Computed values

Crystal & Space group & System & Method & Remark & Result \\
\hline
gaseous RuH(OH)Cl4 & - & - & ωB97X-V & a structure keeps a stray imaginary mode; spin-contaminated; a species has a lower, rearranged form & net dipole moment 1.95 D \\
corundum-type gallium(III) oxide & - & S_O center & HSE06 & - & nearest-neighbor S-O distance (charge state +4) 1.59 angstrom; off-center displacement of S (charge state +4) 1.44 angstrom \\
BaF2(111) & - & reaction Ba* + 2 F* + HNMe2(g) → Ba vacancy + BaF(NMe2)(g) + HF(g) at a top Ba atom (originally bonded to 7 F), 1.48 nm² cell & ωB97M-V//r²SCAN+rVV10 & r2SCAN+rVV10 missed its lab check on which materials etch & overall reaction energy per atom removed 7.92 eV \\
the reaction BH3* + Cl* → BH2* + HCl* on Rh(211) precovered with 5.6 Cl per nm² & - & 1.07 nm² cell & RPBE//rev-vdW-DF2 & the layer rearranges into a higher form than its reference, and a lower one may exist & ETS − EIS, with the reactants adsorbed separately as the initial state 0.29 eV; reverse barrier height, Eb,rev, from products at infinite separation on the surface 0.46 eV \\
rutile SnO2(110) after hydroxylation to 4.7 terminal and 4.7 bridging OH per nm² and Br exchange of 2.3 OH per nm² & - & 1.29 nm² cell & r²SCAN+rVV10 & from a provisional projection; sensitive to the slab's thickness & avg. ICOHP (Sn–O back bonds, intact), before modification, surface Sn binding 1 added Br -4.54 eV; avg. ICOHP (Sn–O back bonds, intact), after modification, surface Sn bound to 1 added Br -4.56 eV \\
α-quartz silicon dioxide & P3221 & P_Si–O_i, net spin 0 μB at charge +1 and 1 μB at charge 0, in a metastable form at charge 0 & HISS & a lower electronic state was found; one vibration describes it poorly; such values missed their lab check & Huang–Rhys factor for lattice relaxation after the charge-state change 0 → +1, evaluated in charge state +1 83; effective vibrational energy ħΩ of the charge +1 state along the +1/0 configuration coordinate 51 meV; effective vibrational energy ħΩ of the charge 0 state along the +1/0 configuration coordinate 42 meV \\
CuAu-I ordered InGaAs2 & P-4m2 & Be on Ga's site next to Si on In's site, In and Ga in alternate (001) planes (the real alloy is mostly random), charge 0 & r2SCAN & such values missed their lab check, which had only other elements; one k-point can split like atoms by about 0.3 eV & Ga 2p core-electron binding energy shift ΔCEBE referenced to defect-free bulk (initial-state model, mean of 2 atoms at a distance of 3.5 Å from the defect centre) 0.08 eV; In 3d core-electron binding energy shift ΔCEBE referenced to defect-free bulk (initial-state model, mean of 2 atoms at a distance of 3.5 Å from the defect centre) 0.01 eV; defect-induced change in the 3d binding energy of one indium atom 4.6 Å from the center of the defect (initial-state model, relative to the perfect crystal) -0.08 eV; defect-induced change in the 2p binding energy of one gallium atom 5.4 Å from the center of the defect (initial-state model, relative to the perfect crystal) -0.10 eV; defect-induced change in the 3d binding energy of one indium atom 5.5 Å from the center of the defect (initial-state model, relative to the perfect crystal) -0.09 eV; defect-induced change in the 2p binding energy of one gallium atom 6.2 Å from the center of the defect (initial-state model, relative to the perfect crystal) 0.17 eV \\
a shorted capacitor of polar (Pca21) HfO2 (001) between W(110) electrodes & - & 8 cation planes thick, bcc W strained to fit the film, abrupt single-domain model, polarization counted from cubic fluorite, with 1 O removed for each outermost cation at its top interface, polarized away from the top interface & RPBE on r²SCAN+rVV10 geometries & not checked against measurements & electric field across the film thickness (negative when opposing the polarisation) 3.6 MV/cm \\
bare m-ZrO2(-111) surface & - & C atom (bonded to O and Co; one of 5 alike) of intact adsorbed dicobalt hexacarbonyl tert-butylacetylene, coverage 0.75 per nm² & r²SCAN ΔSCF on r²SCAN+rVV10 geometries & its lab check passed, but had no case like this; at best metastable, as a reacted form is lower; less sure, as electrons probably drifted into a level that the hole pulls down & C 1s binding energy (referenced to the vacuum level of the adsorbate-free surface, calibrated to one measured line) 292.04 eV \\
H_i near the a-Al2O3/a-SiO2 interface & - & 3.0 Å into the amorphous Al2O3 from interface 1, bonded to 1 O at charge +1, bonded to 2 Al at charge -1 & HISS & one site in one model; its depth differs with its charge; the same calculation in HSE06 missed its lab check & thermodynamic transition level ε(+1/-1) relative to the valence band maximum of amorphous Al2O3 4.46 eV \\
abstraction BCl3(g) + GeH3(g) → BCl2(g) + GeH3Cl(g) & - & - & CCSD(T)//ωB97X-D3(BJ) & - & heat of reaction ΔH at 298 K 85.4 kJ/mol \\
[WO(H2PO4)(OH)2(H2O)2](aq) & - & distorted octahedral, doublet, ligand bound by 1 phosphoryl O, protonated at phosphoryl O ×2; ligand, in any protonation state: phosphate & ωB97M-V/SMD//B3LYP-D4 with no outer waters & - & Wiberg bond index between W and the ligand's phosphoryl O 0.49; W–oxo Wiberg bond index 1.81; smallest Wiberg bond order among the W–OH bonds 0.72; largest Wiberg index between tungsten and any coordinated OH⁻ 0.76; min. W–O(aqua) Wiberg bond order (WBO) 0.22; highest Wiberg bond index (WBI) between W and a coordinated water molecule 0.33 \\